DFT results

Q: What does DFT-r2SCAN give for CsAlSe2O8 (space group P-3m1) (at 8 GPa)?
A: The strong-absorption onset (α = 10 μm⁻¹) is 5.645 eV, the optical reflectance for 589 nm light is 7.301 %, the n at 589 nm is 1.740, the k at 589 nm is 0.000, the n at 193 nm is 2.024 and the k at 193 nm is 0.343.

Task: estimate the evGW0@r2SCAN result for tetragonal Bi$_{2}$Ca$_{5}$O$_{2}$ (space group P4/mmm) ((001)-plane biaxial strain: +3.6%).
Answer: strong-absorption onset (α = 10 μm⁻¹) 2.832 eV, optical reflectance for 589 nm light 22.44 %, n at 589 nm 2.800, k at 589 nm 0.000, n at 193 nm 1.480 and k at 193 nm 2.264

In experiments on unstrained GeS (Pnma), the refractive index is 3.5 (single crystal, 298 K, zero-frequency limit, electronic part only).
Task: estimate the rev-vdW-DF2 result for orthorhombic GeS (space group Pnma) (+5.4% shear strain between [010] and [001]).
Answer: strong-absorption onset (α = 10 μm⁻¹) 1.787 eV, optical reflectance for 589 nm light 44.83 %, n at 589 nm 4.813, n at 193 nm 1.167 and k at 193 nm 2.530

Experimentally, N2 (solid) at ambient pressure has a refractive index of 1.22 (at 488 nm, 60 K).
Q: What does LAK give for orthorhombic nitrogen (N) (space group Immm) (P = 1.5 GPa)?
A: The strong-absorption onset (α = 10 μm⁻¹) is 8.517 eV, the optical reflectance for 589 nm light is 3.556 %, the n at 589 nm is 1.465, the k at 589 nm is 0.000, the n at 193 nm is 1.621 and the k at 193 nm is 0.000.

Task: estimate the DFT-HSE06 result for monoclinic Ag$_{2}$Na$_{2}$Rb$_{2}$SbP (space group Pm).
Answer: strong-absorption onset (α = 10 μm⁻¹) 1.945 eV, optical reflectance for 589 nm light 33.27 %, n at 589 nm 3.574, k at 589 nm 0.708, n at 193 nm 0.863 and k at 193 nm 1.484

Task: estimate the DFT-HSE06 result for monoclinic YLa$_{7}$O$_{12}$ (space group Pm).
Answer: strong-absorption onset (α = 10 μm⁻¹) 5.379 eV, optical reflectance for 589 nm light 12.87 %, n at 589 nm 2.119, k at 589 nm 0.000, n at 193 nm 2.807 and k at 193 nm 0.551

Task: estimate the TASK result for cubic CdPb$_{3}$S$_{4}$ (space group P-43m).
Answer: strong-absorption onset (α = 10 μm⁻¹) 3.202 eV, optical reflectance for 589 nm light 17.60 %, n at 589 nm 2.446, k at 589 nm 0.000, n at 193 nm 1.557 and k at 193 nm 2.227

Task: estimate the CAM-B3LYP result for CaTiP2O8 (space group C2/m) (+1.2% biaxial strain in the (100) plane).
Answer: strong-absorption onset (α = 10 μm⁻¹) 7.747 eV, optical reflectance for 589 nm light 5.958 %, n at 589 nm 1.646, k at 589 nm 0.000, n at 193 nm 1.839 and k at 193 nm 0.000

Q: What does PBE0 give for Cd2Pb2Se3Te (space group P3m1)?
A: The strong-absorption onset (α = 10 μm⁻¹) is 2.800 eV, the optical reflectance for 589 nm light is 22.95 %, the n at 589 nm is 2.838, the k at 589 nm is 0.040, the n at 193 nm is 1.924 and the k at 193 nm is 2.239.

Q: What does DFT-r2SCAN give for orthorhombic MgSiN2 (space group Pna21) (at 6 GPa)?
A: The strong-absorption onset (α = 10 μm⁻¹) is 6.186 eV, the optical reflectance for 589 nm light is 11.59 %, the n at 589 nm is 2.032, the k at 589 nm is 0.000, the n at 193 nm is 2.946 and the k at 193 nm is 0.380.

Q: What does DFT-PBEsol give for Ca2ZnWO6 (space group I4/m) (on the lattice of Sr2ZnWO6)?
A: The strong-absorption onset (α = 10 μm⁻¹) is 3.304 eV, the optical reflectance for 589 nm light is 18.64 %, the n at 589 nm is 2.519, the k at 589 nm is 0.000, the n at 193 nm is 2.341 and the k at 193 nm is 0.976.

Task: estimate the DFT-r2SCAN result for orthorhombic PbSrGeSe$_{4}$ (space group Ama2) (applied [100]–[010] shear of +1.2%).
Answer: strong-absorption onset (α = 10 μm⁻¹) 2.410 eV, optical reflectance for 589 nm light 29.83 %, n at 589 nm 3.404, k at 589 nm 0.102, n at 193 nm 1.800 and k at 193 nm 2.001

Q: What does DFT (LDA) give for MgTe (space group Fm-3m)?
A: The strong-absorption onset (α = 10 μm⁻¹) is 2.494 eV, the optical reflectance for 589 nm light is 32.83 %, the n at 589 nm is 3.684, the k at 589 nm is 0.002, the n at 193 nm is 1.242 and the k at 193 nm is 2.766.

Q: What does DFT-PBEsol give for Li2CdSiS2Se2 (space group Pc)?
A: The strong-absorption onset (α = 10 μm⁻¹) is 3.141 eV, the optical reflectance for 589 nm light is 20.82 %, the n at 589 nm is 2.679, the k at 589 nm is 0.016, the n at 193 nm is 2.477 and the k at 193 nm is 1.470.

Task: estimate the GW (G₀W₀@r2SCAN) result for cubic Cs$_{3}$SF (space group Pm-3m) (same cell size and shape as Rb$_{3}$SF) (remark: doubtful: the result may have an error that comes from the set-up or the analysis).
Answer: strong-absorption onset (α = 10 μm⁻¹) 4.775 eV, optical reflectance for 589 nm light 9.633 %, n at 589 nm 1.900, n at 193 nm 2.104 and k at 193 nm 1.106

As measured, PbTiO3 (tetragonal, P4mm) has a refractive index of 2.75 (at 589 nm).
Task: estimate the DFT (LDA) result for cubic lead titanate (space group Pm-3m).
Answer: strong-absorption onset (α = 10 μm⁻¹) 2.559 eV, optical reflectance for 589 nm light 30.29 %, n at 589 nm 3.448, k at 589 nm 0.029, n at 193 nm 2.345 and k at 193 nm 2.354

Q: What does r2SCAN-L give for monoclinic ordered GeSe$_{0.5}$Te$_{0.5}$ (space group Cm)?
A: The strong-absorption onset (α = 10 μm⁻¹) is 1.378 eV, the optical reflectance for 589 nm light is 51.02 %, the n at 589 nm is 5.243, the k at 589 nm is 1.961, the n at 193 nm is 0.905 and the k at 193 nm is 2.071.

Q: What does rev-vdW-DF2 give for PoBiBr (space group P3m1) (+3% uniaxial strain along [11-20])?
A: The strong-absorption onset (α = 10 μm⁻¹) is 1.524 eV, the optical reflectance for 589 nm light is 48.97 %, the n at 589 nm is 4.938, the k at 589 nm is 1.857, the n at 193 nm is 0.747 and the k at 193 nm is 0.822.

Q: What does DFT-HSE06 give for PdTa2O6 (space group P-421m)?
A: The strong-absorption onset (α = 10 μm⁻¹) is 1.698 eV, the optical reflectance for 589 nm light is 44.39 %, the n at 589 nm is 1.574, the k at 589 nm is 2.167, the n at 193 nm is 2.747 and the k at 193 nm is 1.415.

Task: estimate the DFT-r2SCAN result for orthorhombic Zn$_{5}$MgS$_{6}$ (space group C222) (-3% strain applied along the [001] axis).
Answer: strong-absorption onset (α = 10 μm⁻¹) 4.266 eV, optical reflectance for 589 nm light 17.23 %, n at 589 nm 2.419, k at 589 nm 0.000 and n at 193 nm 3.055

Q: What does DFT-r2SCAN give for cubic ZrCu$_{3}$LiTe$_{4}$ (space group P-43m)?
A: The strong-absorption onset (α = 10 μm⁻¹) is 2.205 eV, the optical reflectance for 589 nm light is 34.61 %, the n at 589 nm is 3.840, the k at 589 nm is 0.251, the n at 193 nm is 2.070 and the k at 193 nm is 1.525.

Q: What does DFT-HSE06 give for cubic Ba$_{2}$AsTaO$_{6}$ (space group Fm-3m)?
A: The strong-absorption onset (α = 10 μm⁻¹) is 3.798 eV, the optical reflectance for 589 nm light is 16.75 %, the n at 589 nm is 2.385, the k at 589 nm is 0.000, the n at 193 nm is 2.767 and the k at 193 nm is 1.609.

Task: estimate the DFT-HSE06 result for orthorhombic PbGe$_{2}$SSe$_{2}$ (space group Imm2).
Answer: strong-absorption onset (α = 10 μm⁻¹) 1.640 eV, optical reflectance for 589 nm light 48.72 %, n at 589 nm 4.963, k at 589 nm 1.775, n at 193 nm 1.138 and k at 193 nm 2.094

Task: estimate the r2SCAN+D3(BJ) result for monoclinic GaLuCl$_{6}$ (space group C2) (same cell size and shape as InGaCl$_{6}$).
Answer: strong-absorption onset (α = 10 μm⁻¹) 4.486 eV, optical reflectance for 589 nm light 10.10 %, n at 589 nm 1.932, k at 589 nm 0.000, n at 193 nm 2.599 and k at 193 nm 0.349

Q: What does TASK give for monoclinic TiPbGeO$_{5}$ (space group C2/c) (P = 16 GPa)?
A: The strong-absorption onset (α = 10 μm⁻¹) is 3.360 eV, the optical reflectance for 589 nm light is 15.34 %, the n at 589 nm is 2.288, the k at 589 nm is 0.000, the n at 193 nm is 2.195 and the k at 193 nm is 0.645.

Task: estimate the DFT-HSE06 result for monoclinic ZrCdSi$_{2}$O$_{7}$ (space group C2).
Answer: strong-absorption onset (α = 10 μm⁻¹) 6.545 eV, optical reflectance for 589 nm light 7.652 %, n at 589 nm 1.765, k at 589 nm 0.000, n at 193 nm 2.262 and k at 193 nm 0.099

Task: estimate the DFT (LDA) result for monoclinic sodium hydrogen selenide (NaHSe) (space group C2/m) (remark: doubtful: it relaxed to a cell whose proportions differ from the given one's by over 8%).
Answer: strong-absorption onset (α = 10 μm⁻¹) 3.429 eV, optical reflectance for 589 nm light 14.27 %, n at 589 nm 2.214, k at 589 nm 0.017, n at 193 nm 1.517 and k at 193 nm 1.196

Q: What does DFT-r2SCAN give for alpha-Cu$_{2}$BaSe$_{2}$?
A: The strong-absorption onset (α = 10 μm⁻¹) is 2.098 eV, the optical reflectance for 589 nm light is 31.00 %, the n at 589 nm is 3.441, the k at 589 nm is 0.473, the n at 193 nm is 2.338 and the k at 193 nm is 1.867.

Q: What does DD-r2SCANH give for beta-SrGeP$_{2}$O$_{8}$ ((001)-plane biaxial strain: -2.4%)?
A: The strong-absorption onset (α = 10 μm⁻¹) is 10.01 eV, the optical reflectance for 589 nm light is 5.010 %, the n at 589 nm is 1.577, the k at 589 nm is 0.000, the n at 193 nm is 1.657 and the k at 193 nm is 0.000.

Q: What does DFT-HSE06 give for IrAsTe (space group Pca21) (-0.75% uniaxial strain along [010])?
A: The strong-absorption onset (α = 10 μm⁻¹) is 2.454 eV, the optical reflectance for 589 nm light is 39.27 %, the n at 589 nm is 4.355, the k at 589 nm is 0.077, the n at 193 nm is 2.103 and the k at 193 nm is 2.598.

Q: What does DFT-HSE06 give for tetragonal Al$_{2}$Ga$_{2}$NAs$_{3}$ (space group P-4m2) ((001)-plane biaxial strain: +1.5%)?
A: The strong-absorption onset (α = 10 μm⁻¹) is 2.135 eV, the optical reflectance for 589 nm light is 31.62 %, the n at 589 nm is 3.515, the k at 589 nm is 0.420, the n at 193 nm is 1.917 and the k at 193 nm is 2.903.

Q: What does GW (G₀W₀@r2SCAN) give for monoclinic gold(III) chloride (AuCl$_{3}$) (space group P2$_{1}$/c)?
A: The strong-absorption onset (α = 10 μm⁻¹) is 3.514 eV, the optical reflectance for 589 nm light is 13.89 %, the n at 589 nm is 2.188, the k at 589 nm is 0.000, the n at 193 nm is 1.555 and the k at 193 nm is 1.245.